Ge7SeTe6 [R3], neutral Se-on-Te antisite (site 1 of 2), 28-atom cell
functional: DFT-r2SCAN
average displacement of first-nearest-neighbor atoms away from the defect site: -0.061 Å
maximum atomic displacement in the host lattice: 0.128 Å